At the GGA-PBEsol level, In_Cd in K2CaCdSb2 (P-4m2) (sublattice concentration 1/4) shows a substitution energy of 0.50 eV.
At the r2SCAN+SOC level, Cd substituting for Ca in Ca2MgPd3Sb4 (P-4m2) (1 in 8) (remark: doubtful: it includes the strain energy of another functional's geometry) shows a substitution energy of 3.03 eV.
According to rVV10, Sn_Sb (site 4 of 6) in BiInSb6Te12 (P1) (sublattice concentration 1/12) has a substitution energy of -0.19 eV.
According to HSE06 hybrid DFT, Tl substituting for Ga (site 1 of 2) in InGa3Al2As6 (C2) (1 in 12) (remark: doubtful: it includes the strain energy of another functional's geometry) has a substitution energy of 1.16 eV.
According to optPBE-vdW, Zn_Au (site 3 of 4) in Au4Ga3Sb3 (P3m1) (sublattice concentration 1/12) (remark: doubtful: it includes the strain energy of another functional's geometry) has a substitution energy of 0.53 eV.
At the r2SCAN+SOC level, Si substituting for In in Sc6In2O (Fm-3m) (1 in 8) (remark: doubtful: it includes the strain energy of another functional's geometry) shows a substitution energy of 0.08 eV.
According to mBEEF, Cd_Sn in Zr4NiSn (P4/mcc) (sublattice concentration 1/4) (remark: doubtful: it includes the strain energy of another functional's geometry) has a substitution energy of 1.32 eV.
At the PET-OMat-S+D3(BJ) (machine-learned potential) level, Cd_Zn (next to 2 Br and 2 Cl) in ordered ZnCl1.5Br0.5 (Pmm2) (sublattice concentration 1/8) shows a substitution energy of 0.27 eV.